Calculations on a Ga atom (neighbours O at 1.96, 1.97, 2.00 and 2.01 Å; H at 1.58 Å; nearest metal Zn at 2.93 Å; 1.58 Å from the defect) at interstitial H (charge -1; as H on metal; nearest metals Ga at 1.6 Å, In at 2.7 Å, Ga at 2.7 Å, Ga at 2.9 Å and Zn at 2.9 Å) in low-density amorphous InGaZnO4 (5.24 g/cm³) with LAK on r2SCAN geometries (remark: such values missed their lab check; a learned potential made the glass; usually not the lowest form at this charge) yield a ⁷¹Ga quadrupole coupling C_Q (eQV_zz/h) of -29.9 MHz and an EFG asymmetry parameter η of 0.74. Calculations on the step SiI2N(C(CH3)(NCH(CH3)2))(CH(CH3)2)(ad) → SiIN(C(CH3)(NCH(CH3)2))(CH(CH3)2)(ad) + I(ad) at the Ni-terminated (100) face of δ-phase Ni2Si (axis convention b < a < c) with rev-vdW-DF2 yield a Si-I separation at the saddle point for the dissociating bond of 3.55 Å, an imaginary frequency of the transition state (magnitude, rigid slab) of 47 cm-1, a net Bader charge of the adsorbate at the transition state of -0.15 e and a change in forward activation energy on including zero-point energy of -0.02 eV. Calculations on Hf0.75Zr0.25O2 with the antipolar Pbca structure (relaxed lattice parameters and positions (zero stress), one Hf24Zr8O64 SQS, no configurational averaging) with r2SCAN (remark: not checked against measurements) yield an energy relative to the polar o-phase (Pca2_1) of -14.5 meV per formula unit. Calculations on Cu(111) with adsorbed SiI(CH3)3 with detailed balance with unit sticking on r2SCAN+rVV10//rev-vdW-DF2 (remark: the same calculation in rev-vdW-DF2 missed its lab check on binding energies) yield a desorption rate constant at 200 °C, log10(k/s⁻¹) of 7.7, a desorption rate constant at 300 °C, log10(k/s⁻¹) of 9.1 and a desorption rate constant at 400 °C, log10(k/s⁻¹) of 10.0. Calculations on a vacancy of Si next to a vacancy of Si in diamond cubic Si (space group Fd-3m) (charge -1, spin 1/2, about Cs symmetry, nucleus: Si with 3 Si at 2.34 to 2.35 Å, 5.89 Å from the atom with the most spin) with HSE06 (remark: the ground state is unsure; may not be the lowest state of this charge; may be spin-contaminated; not the lowest state that a search found; the isotropic part lacks core polarization) yield an isotropic hyperfine constant a(²⁹Si) of 319 MHz and a b(²⁹Si) (A∥ = a + 2b) of 49.0 MHz. Calculations on a shorted capacitor of tetragonal (P42/nmc) Hf0.5Zr0.5O2 (100) between Mo(110) electrodes (8 cation planes thick, ordered alloy, clamped to the polar phase's lattice, pseudocubic indices, fourfold axis in the plane along the polar phase's long axis, bcc Mo strained to fit the film, abrupt single-domain model, at the narrower of its two interfaces) with r2SCAN+rVV10 (remark: not checked against measurements) yield a vertical distance between the outermost film cations and the electrode's surface plane of 2.68 Å, an interface-plane rumpling on the electrode side of 0.30 Å, an areal charge density σ of the nearer electrode half from Bader analysis of 1.86 e/nm², a mean O Bader charge (outermost O sites of the film) of -1.26 e and a maximum O–cation rumpling at the film's termination (positive for O outward) of 1.17 Å. Calculations on B on Ga's site next to a vacancy of N in wurtzite GaN (space group P63mc) (charge +3) with r2SCAN yield an average Bader charge of 3 N atoms 2.0 Å from the defect center of -1.82 e, a net atomic charge from Bader analysis for one Ga atom 2.9 Å from the center of the defect of 1.64 e, an average Bader charge of 2 Ga atoms 3.0 Å from the defect center of 1.50 e, a net atomic charge from Bader analysis for one Ga atom 3.1 Å from the center of the defect of 1.52 e, an average Bader charge of 4 Ga atoms 3.2 Å from the defect center of 1.63 e and a net atomic charge from Bader analysis for one N atom 3.4 Å from the center of the defect of -1.58 e. With PBEsol, we obtain for Be and Ge co-doped wurtzite AlN (12.5% and 12.5% of cation sites, respectively) (relaxed lattice parameters and positions (zero stress), one Al36Be6Ge6N48 SQS, no configurational averaging) (remark: the same calculation in r2SCAN+rVV10 missed its lab check) a kt² of 5.4 %. With r2SCAN, we obtain for substitutional Mn on the Sc site at the Σ5 (310)[001] symmetric tilt grain boundary in L1₂-ordered Al3Sc (areal solute density 1/1.06 nm⁻²) (remark: not checked against measurements) a minimum segregation energy over all sites, relative to a substitutional site in bulk Al3Sc (negative if bound) of -0.40 eV. Calculations on the gas-phase reaction MoF6 + SiH3NHSiH3 → Mo(N(SiH3)2)F5 + HF (second reactant: a molecular model of an imide bridge; surface modeled: silicon nitride) with ωB97X-D3(BJ) yield an activation entropy at 298 K and 1 bar relative to the separated reactants on the singlet surface of -196.4 J/(mol K) and a zero-point vibrational energy contribution to the enthalpy of activation from separated reactants along the singlet path of 1.7 kJ/mol. Calculations on the reaction Zr-O + H2 → Zr-H + H-O of one molecule with one Zr-O bond in vitreous ZrO2 (single 2.07 Å bond picked for low TS energy, attacked Zr 6-fold coordinated by O, leaving O 3-fold coordinated by Zr with its other bonds at 126° and 129° to this one) with PBE0-D3(BJ) on r2SCAN+rVV10 geometries (remark: a learned potential made the glass) yield a computed Γ-point band gap of the cell before the molecule is introduced of 6.01 eV and a computed band gap Eg of the simulation cell (Γ point, pre-reactive complex) of 5.94 eV. Calculations on an O atom (bonded to 2 Ga at 1.79 to 1.89 Å and 1 In at 2.09 Å; 2.0 Å into the amorphous InGa3Zn2O8 from the interface) in a stack of amorphous HfO2 on an amorphous InGa3Zn2O8 substrate with r2SCAN ΔSCF on HSE06 geometries (remark: atoms' shifts narrowly missed their lab check; one small model of the interface) yield an O 1s binding energy shift relative to the average inside the amorphous InGa3Zn2O8 of -0.05 eV. Calculations on the reaction CH2CH2CH2C* → CHCH2CH2C* + H* on Ir(111) with harmonic transition-state theory on rev-vdW-DF2 (remark: this method missed its lab check on barriers) yield a log10 of the forward rate constant in s⁻¹ at 200 °C of 8.9, a log10 of the forward rate constant in s⁻¹ at 300 °C of 9.6, a log10 of the forward rate constant in s⁻¹ at 400 °C of 10.1 and a log₁₀(k_−1/s⁻¹), reverse step, per site with θ = 1 for each reacting adsorbate, T = 300 °C of 8.8. Calculations on the P42/mnm phase of SnO2 containing 1.7×10²¹ arsenic atoms per cm³ in place of 6.25% of its tin atoms (non-SOC calculation, ordered array of neutral impurities, host at its undoped r2SCAN lattice constants) with LAK on r2SCAN geometries (remark: not checked against measurements) yield a Fermi level relative to the conduction band minimum in the rigid-band model of the undoped host with the same number of electrons of 1.537 eV and a DOS(EF) of the pristine host under equivalent rigid-band electron doping of 2.3e+21 per eV per cm³. With r2SCAN-D4//ωB97X-D3(BJ), we obtain for the FeBr(CO)⁻ + Br dissociation channel of electron attachment to an isolated FeBr2(CO) molecule (remark: not checked against measurements) a thermochemical onset at 0 K of 1.31 eV. Calculations on Hf in place of one Si atom in the top plane of the Si-terminated NiSi2(111) surface with RPBE on rescaled rev-vdW-DF2 geometries (remark: the same calculation in rev-vdW-DF2 missed its lab check on pure metals) yield a Hf-for-Si substitution energy vs. solid hafnium and silicon of 0.53 eV and a segregation energy ΔE_seg referenced to a like site 4.6 Å beneath the surface (negative values favour this site) of 0.46 eV. With r2SCAN with HSE06 band edges, we obtain for Co_i in zincblende GaP (space group F-43m) (remark: a lower state may be missing) a 0–0 transition energy for hole capture starting from charge state 0 of 1.39 eV, a lattice reorganization energy λ (h⁺ capture, initial q = 0) of 0.39 eV and a PL FWHM (300 K, hole capture, initial charge 0) of 0.34 eV. With optB88-vdW//r2SCAN+rVV10, we obtain for the reaction Ti(NMe2)4 → Ti(NMe2)3* + NMe2* (Ti(NMe2)4 = tetrakis(dimethylamido)titanium) on bare tungsten(110) (in-plane cell area 1.13 nm²) (remark: r2SCAN+rVV10 missed its lab check on barriers) an activation energy Ea referenced to the adsorbed state of 0.53 eV and an apparent activation energy relative to the separated reactants of -2.71 eV. With HSE06, we obtain for an O vacancy with added 2 F near the interface of HfO2/SiO2 on Si0.75Ge0.25(001) strained to Si (0.1 Å into the amorphous SiO2 from interface 1, the upper (001) face of Si0.75Ge0.25 against SiO2) (remark: one site in one model; not checked against measurements) a binding energy (positive if bound) relative to 2 separate atoms of interstitial F 6.5 Å into the Si0.75Ge0.25 (Fermi level at the VBM of Si0.75Ge0.25) of 3.21 eV, a binding energy (positive if bound) relative to 2 separate atoms of interstitial F 6.5 Å into the Si0.75Ge0.25 (Fermi level at mid-gap of Si0.75Ge0.25) of 4.12 eV and a binding energy (positive if bound) relative to 2 separate atoms of interstitial F 6.5 Å into the Si0.75Ge0.25 (Fermi level at the CBM of Si0.75Ge0.25) of 3.91 eV. With ωB97M-V/SMD//B3LYP-D4 with no outer waters, we obtain for the aqueous conversion of [In(SO3)(H2O)5]⁺ (pentagonal bipyramidal, singlet, ligand bound by 2 O) to [In(HSO3)(OH)(H2O)4]⁺ (octahedral, singlet, ligand bound by 1 O, protonated at O) (balanced by liquid water; ligand, in any protonation state: sulfite) (remark: not checked against measurements) a standard ΔG at 25 °C of 14.7 kJ/mol. Calculations on thermal ALD of IrAl on Al/Ir-terminated IrAl(110) from Ir(Me-amd)(CO)2, then Al(N(CH3)2)3, then H2 (doses: 10 Pa for 2 s then 100 Pa for 10 s then 100 Pa for 10 s, with 5 s purges, Me-amd: N,N'-dimethylacetamidinate) with a mean-field microkinetic model on rev-vdW-DF2 (worse than guessing on published processes) (remark: this model missed its lab check; growth from the precursor alone may be false; the precursor already loosens a ligand as it lands; the model has no sink for the precursor's carbon, so any that stays limits growth; by-products leave only because the model's crowding weakens their binding; unlimited, CVD-like growth from an endless supply of gas, with solid C favoured) yield a net Al GPC at 400 °C of 3100 atoms/nm² and a net Ir GPC at 400 °C of 3200 atoms/nm². With rev-vdW-DF2 on r2SCAN+rVV10 geometries, we obtain for the reaction Sc-O + H2O → Sc-OH + H-O of one molecule with one Sc-O bond in vitreous Sc2O3 (at one 2.11 Å bond picked for a low transition state and for a low product, with the attacked Sc bonded to 6 O, and the leaving O to 4 Sc at angles of 101°, 104° and 113° to the bond) (remark: the same calculation in r2SCAN+rVV10 missed its lab check on reaction energies; a learned potential made the glass; other bonds change too; the search is unsure in glasses with a metal; the attacked bond doesn't fully break) an E(product) − E(empty glass) − E(free molecule) of -0.70 eV. With HISS, we obtain for V_C in C (space group Fd-3m) (N↑ − N↓ equivalent to 0 μB at q = +2 and 1 μB at q = +1) (remark: such barriers missed their lab check, and real ones can be far lower) a classical thermal barrier for hole capture from the 1D configuration-coordinate model, starting charge state +1 of 0.05 eV and a Marcus hole-capture barrier, q = +1 of 0.06 eV. Calculations on gaseous Hf(CF3)(OMe)3 (name: trimethoxo(trifluoromethyl)hafnium) with ωB97M-V//ωB97X-D3(BJ) (remark: not checked against measurements) yield a vertical ionization energy of 10.22 eV and an adiabatic ionization energy (AIE) including structural rearrangement of the cation of 8.72 eV.